Calculated properties

r2SCAN with HSE06 band edges run on BN in F-43m, interstitial Cl, with the pure elements as reservoirs (remark: a lower state may be missing; not checked against measurements) finished: formation energy with Fermi level in mid gap = 18.36 eV, most stable charge with Fermi level in mid gap = 1 e
HSE06 run on zinc telluride in F-43m, #216, Ni-on-Zn substitution (NiZn), chemical potentials referenced to the elemental phases (remark: a hybrid suits this metal reservoir poorly; not checked against measurements) finished: formation energy with Fermi level in mid gap = 0.61 eV, most stable charge with Fermi level in mid gap = -1 e, formation energy with Fermi level at valence band top (charge 0) = 0.79 eV, formation energy with Fermi level at valence band top (charge -1) = 1.78 eV
HSE06 run on GeSi3 in P-4m2, #115, As interstitial defect (As_i), ordered structure, atoms exchanged with the bulk elements (remark: a lower state may be missing; not checked against measurements) finished: formation energy with Fermi level in mid gap = 3.76 eV, most stable charge with Fermi level in mid gap = 1 e, formation energy with Fermi level at valence band top (charge +1) = 3.29 eV, formation energy with Fermi level at valence band top (charge 0) = 3.76 eV, formation energy with Fermi level at valence band top (charge -1) = 4.35 eV
HSE06 run on carbon in Fd-3m, #227, Ag interstitial defect (Ag_i), chemical potentials referenced to the elemental phases (remark: a lower state may be missing; not converged with the cell's size; not checked against measurements) finished: formation energy with Fermi level in mid gap = 25.04 eV, most stable charge with Fermi level in mid gap = 0.00 e, formation energy with Fermi level at valence band top (charge +1) = 22.87 eV, formation energy with Fermi level at valence band top (charge 0) = 25.04 eV, formation energy with Fermi level at valence band top (charge -1) = 28.61 eV
rev-vdW-DF2 with HSE06 band edges run on tetragonal magnesium difluoride, Ge-on-Mg substitution (GeMg), chemical potentials referenced to the elemental phases (remark: not checked against measurements) finished: formation energy with Fermi level in mid gap = 5.61 eV, most stable charge with Fermi level in mid gap = 0.00 e
HSE06 run on hexagonal germanium oxide, Mo interstitial defect (Mo_i), chemical potentials referenced to the elemental phases (remark: a lower state may be missing; a hybrid suits this metal reservoir poorly; not checked against measurements) finished: formation energy with Fermi level in mid gap = 2.50 eV, most stable charge with Fermi level in mid gap = 3 e, formation energy with Fermi level at valence band top (charge +5) = -9.47 eV, formation energy with Fermi level at valence band top (charge +4) = -8.20 eV, formation energy with Fermi level at valence band top (charge +3) = -6.28 eV, formation energy with Fermi level at valence band top (charge +1) = 0.05 eV
rev-vdW-DF2 with HSE06 band edges run on hafnium zirconate in P21, #4, Ta-on-Hf substitution (TaHf), ordered structure, atoms exchanged with the bulk elements (remark: not checked against measurements) finished: formation energy with Fermi level in mid gap = 1.64 eV, most stable charge with Fermi level in mid gap = 1 e
rev-vdW-DF2 with HSE06 band edges run on zinc-blende aluminium phosphide in F-43m, #216, B interstitial defect (B_i), chemical potentials referenced to the elemental phases (remark: a lower state may be missing; not checked against measurements) finished: formation energy with Fermi level in mid gap = 3.87 eV, most stable charge with Fermi level in mid gap = 1 e
rev-vdW-DF2 with HSE06 band edges run on anatase TiO2 in I41/amd, Fe on Ti's site, with the pure elements as reservoirs (remark: not checked against measurements) finished: formation energy with Fermi level in mid gap = 6.51 eV, most stable charge with Fermi level in mid gap = 0.00 e
r2SCAN with HSE06 band edges run on 4H-carborundum, Mg interstitial defect (Mg_i), chemical potentials referenced to the elemental phases (remark: a lower state may be missing; not checked against measurements) finished: formation energy with Fermi level in mid gap = 5.16 eV, most stable charge with Fermi level in mid gap = 2 e
HSE06 run on zirconium oxide in Pca21, #29, C-on-O substitution (CO), substitutional 4a site bonded to 3 Zr and 1 O, mean bond length at the site 2.23 Å, atoms exchanged with the pure elemental phases (remark: not checked against measurements) finished: formation energy with Fermi level in mid gap = 7.96 eV, most stable charge with Fermi level in mid gap = 3 e, formation energy with Fermi level at valence band top (charge +4) = -2.79 eV, formation energy with Fermi level at valence band top (charge +3) = -0.33 eV, formation energy with Fermi level at valence band top (charge +2) = 2.58 eV, formation energy with Fermi level at valence band top (charge 0) = 8.70 eV
HSE06 run on Al7InN8 in Cm, #8, B interstitial defect (B_i), ordered structure, atoms exchanged with the bulk elements (remark: a lower state may be missing; not checked against measurements) finished: formation energy with Fermi level in mid gap = 3.23 eV, most stable charge with Fermi level in mid gap = 3 e, formation energy with Fermi level at valence band top (charge +3) = -3.59 eV, formation energy with Fermi level at valence band top (charge +2) = -1.30 eV, formation energy with Fermi level at valence band top (charge +1) = 1.50 eV, formation energy with Fermi level at valence band top (charge 0) = 5.30 eV
rev-vdW-DF2 with HSE06 band edges run on bixbyite dysprosium(III) oxide, N interstitial defect (N_i), chemical potentials referenced to the elemental phases (remark: a lower state may be missing; the guest's 4f shell is frozen; not checked against measurements) finished: formation energy with Fermi level in mid gap = 3.81 eV, most stable charge with Fermi level in mid gap = 0.00 e
HSE06 run on 3R-MoS2 in R3m, N on S's site, on the 3a site with 3 Mo neighbours at a mean 2.40 Å, with the pure elements as reservoirs (remark: not checked against measurements) finished: formation energy with Fermi level in mid gap = 1.80 eV, most stable charge with Fermi level in mid gap = -1 e, formation energy with Fermi level at valence band top (charge 0) = 2.15 eV, formation energy with Fermi level at valence band top (charge -1) = 2.47 eV
rev-vdW-DF2 with HSE06 band edges run on wurtzite aluminium nitride, S-on-N substitution (SN), chemical potentials referenced to the elemental phases (remark: not converged with the cell's size; not checked against measurements) finished: formation energy with Fermi level in mid gap = 2.44 eV, most stable charge with Fermi level in mid gap = 1 e
HSE06 run on ZB gallium(III) arsenide, Si interstitial defect (Si_i), chemical potentials referenced to the elemental phases (remark: a lower state may be missing; not checked against measurements) finished: formation energy with Fermi level in mid gap = 4.03 eV, most stable charge with Fermi level in mid gap = 2 e, formation energy with Fermi level at valence band top (charge +2) = 2.67 eV
r2SCAN with HSE06 band edges run on alpha-Al2O3 in R-3c, H on O's site, with the pure elements as reservoirs (remark: not checked against measurements) finished: formation energy with Fermi level in mid gap = 5.59 eV, most stable charge with Fermi level in mid gap = 1 e
r2SCAN+rVV10 with HSE06 band edges run on romarchite (stannous oxide), C-on-Sn substitution (CSn), chemical potentials referenced to the elemental phases (remark: an unsure finite-size correction; not checked against measurements) finished: formation energy with Fermi level in mid gap = 4.26 eV, most stable charge with Fermi level in mid gap = 0.00 e
rev-vdW-DF2 with HSE06 band edges run on zircon (ZrSiO4), As-on-O substitution (AsO), chemical potentials referenced to the elemental phases (remark: not checked against measurements) finished: formation energy with Fermi level in mid gap = 9.44 eV, most stable charge with Fermi level in mid gap = 1 e
r2SCAN with HSE06 band edges run on zinc-blende boron monophosphide in F-43m, #216, Sn-on-B substitution (SnB), chemical potentials referenced to the elemental phases (remark: not converged with the cell's size; not checked against measurements) finished: formation energy with Fermi level in mid gap = 4.98 eV, most stable charge with Fermi level in mid gap = 1 e
HSE06 run on sinoite (disilicon dinitride oxide), Ta interstitial defect (Ta_i), chemical potentials referenced to the elemental phases (remark: a lower state may be missing; a hybrid suits this metal reservoir poorly; not checked against measurements) finished: formation energy with Fermi level in mid gap = 6.37 eV, most stable charge with Fermi level in mid gap = 2 e, formation energy with Fermi level at valence band top (charge +4) = -2.46 eV, formation energy with Fermi level at valence band top (charge +3) = -2.28 eV, formation energy with Fermi level at valence band top (charge +2) = -0.23 eV, formation energy with Fermi level at valence band top (charge +1) = 3.29 eV
rev-vdW-DF2 with HSE06 band edges run on cubic boron monoarsenide in F-43m, #216, Cl-on-As substitution (ClAs), chemical potentials referenced to the elemental phases (remark: not checked against measurements) finished: formation energy with Fermi level in mid gap = 3.93 eV, most stable charge with Fermi level in mid gap = 1 e
HSE06 run on CuAu-I AlAs2Ga, Sc-on-Al substitution (ScAl), ordered structure, atoms exchanged with the bulk elements (remark: a hybrid suits this metal reservoir poorly; not checked against measurements) finished: formation energy with Fermi level in mid gap = -0.32 eV, most stable charge with Fermi level in mid gap = 0.00 e, formation energy with Fermi level at valence band top (charge 0) = -0.32 eV
HSE06 run on monoclinic HfO2 in P21/c, Br on O's site, on the 4e site with 3 Hf + 1 O neighbours at a mean 2.19 Å, with the pure elements as reservoirs (remark: not checked against measurements) finished: formation energy with Fermi level in mid gap = 5.73 eV, most stable charge with Fermi level in mid gap = 1 e, formation energy with Fermi level at valence band top (charge +1) = 2.89 eV, formation energy with Fermi level at valence band top (charge 0) = 8.10 eV
r2SCAN+rVV10 with HSE06 band edges run on AlAs4In3 in P-43m, #215, Sn-on-As substitution (SnAs), ordered structure, atoms exchanged with the bulk elements (remark: not checked against measurements) finished: formation energy with Fermi level in mid gap = 1.98 eV, most stable charge with Fermi level in mid gap = 0.00 e
r2SCAN with HSE06 band edges run on Al3N4Y in Cm, #8, Fe-on-Al substitution (FeAl), atomically ordered alloy, substitution at the 2a Wyckoff site, 4 neighbouring N atoms, average site–N distance 1.96 Å, atoms exchanged with the pure elements (remark: not checked against measurements) finished: formation energy with Fermi level in mid gap = 2.92 eV, most stable charge with Fermi level in mid gap = 0.00 e
rev-vdW-DF2 with HSE06 band edges run on zinc-blende GeSi, K interstitial defect (K_i), chemical potentials referenced to the elemental phases (remark: a lower state may be missing; not checked against measurements) finished: formation energy with Fermi level in mid gap = 3.58 eV, most stable charge with Fermi level in mid gap = 1 e
r2SCAN with HSE06 band edges run on normal spinel magnesium aluminum oxide, Cl interstitial defect (Cl_i), chemical potentials referenced to the elemental phases (remark: a lower state may be missing; not converged with the cell's size; the guest may have taken a host atom's site; not checked against measurements) finished: formation energy with Fermi level in mid gap = 6.32 eV, most stable charge with Fermi level in mid gap = 0.00 e
HSE06 run on hexagonal lanthanum(III) oxide in P-3m1, #164, Hf-on-La substitution (HfLa), chemical potentials referenced to the elemental phases (remark: a hybrid suits this metal reservoir poorly; not checked against measurements) finished: formation energy with Fermi level in mid gap = -0.31 eV, most stable charge with Fermi level in mid gap = 1 e, formation energy with Fermi level at valence band top (charge +1) = -2.95 eV
r2SCAN+rVV10 with HSE06 band edges run on zinc-blende indium(III) phosphide in F-43m, #216, Pt interstitial defect (Pt_i), chemical potentials referenced to the elemental phases (remark: a lower state may be missing; not checked against measurements) finished: formation energy with Fermi level in mid gap = 1.46 eV, most stable charge with Fermi level in mid gap = 0.00 e
HSE06 run on zinc-blende aluminium antimonide, W-on-Al substitution (WAl), chemical potentials referenced to the elemental phases (remark: a hybrid suits this metal reservoir poorly; not checked against measurements) finished: formation energy with Fermi level in mid gap = 4.39 eV, most stable charge with Fermi level in mid gap = 0.00 e, formation energy with Fermi level at valence band top (charge +1) = 3.62 eV, formation energy with Fermi level at valence band top (charge 0) = 4.39 eV, formation energy with Fermi level at valence band top (charge -1) = 5.55 eV
HSE06 run on cuprite (dicopper oxide), K-on-Cu substitution (KCu), chemical potentials referenced to the elemental phases (remark: not checked against measurements) finished: formation energy with Fermi level in mid gap = -0.31 eV, most stable charge with Fermi level in mid gap = 0.00 e, formation energy with Fermi level at valence band top (charge 0) = -0.31 eV